At the r2SCAN with the coupling to phonons level, TcNb4Sb (space group P3m1) shows a Sommerfeld constant γ from r2SCAN of 13.72 mJ/(mol K²).